DFT results

## cubic BP, (110) biaxial strain, ε = +1.2%
PBEsol results
density: 2.941 g/cm³
mean distance to the nearest neighbour: 1.965 Å
shortest distance from B to its first shell of neighbours: 1.965 Å
longest distance from B to its first shell of neighbours: 1.978 Å
strain normal to the (110) plane: -0.293 %
measured: unstrained BP (sphalerite, F-43m): density 2.89 g/cm³ (300 K, pycnometry)

## Lu2YLaO6 in Pm, -1% [100] uniaxial strain
PBEsol results
computed band gap: 3.53 eV